Computed values

Q: What does DFT (r2SCAN) give for the (021) surface of ZrGeSi (Cmcm)?
A: The surface energy σ is 1.29 J/m2.

Task: estimate the DFT (r2SCAN) result for the (001) surface plane of Al₇CuZr₄ (#10).
Answer: surface energy σ 1.97 J/m2

Task: estimate the DFT (r2SCAN) result for the (10-10) surface of Lu2RuAl3 (P63/mmc).
Answer: surface energy σ 1.49 J/m2

Q: What does DFT (r2SCAN) give for the (011) surface plane of AlBe₁₀Cl₃F₂₀ (#5)?
A: The surface energy σ is 0.25 J/m2.

Q: What does DFT (r2SCAN) give for the (131) surface plane of Zr₃Mg₂CaN₆ (#70)?
A: The surface energy σ is 1.36 J/m2.

Q: What does r2SCAN+rVV10 give for the (11-20) surface plane of barium thorate (#161)?
A: The surface energy σ is 1.11 J/m2.

Task: estimate the r2SCAN+rVV10 result for the (211) surface plane of BiK₃S₃ (#198).
Answer: surface energy σ 0.45 J/m2

Task: estimate the DFT (r2SCAN) result for the (101) surface plane of ZnLa₂SiN₄ (#82) (another cut) (remark: may be polar).
Answer: surface energy σ 1.39 J/m2